Simulation summary

Crystal & Case & Functional & Remark & Initial-state coadsorption energy E$_{coads}$ for both molecules (negative values indicate binding) [eV] & net reaction energy including product desorption, relative to the separated reactants [eV] & Energy of reaction from the isolated reactants to the adsorbed products, without desorption [eV] & Desorption energy of the two gaseous products together [eV] \\
\hline
trimethylsilyl-passivated SiO$_2$ (101) surface (α-cristobalite model) with 2.4 ≡Si-O-SiMe3 and 2.4 OH per nm² & etch step (*O)Si(CH3)3 + HCl(g) + H2O(g) → (*O)SiCl(CH3)2 + CH4(g) + H2O(g) (HCl replacing CH3, with H2O as the proton's relay), in-plane supercell area: 1.63 nm2 & r2SCAN+rVV10 & not checked against measurements & -1.26 & -1.28 & -1.82 & 0.54 \\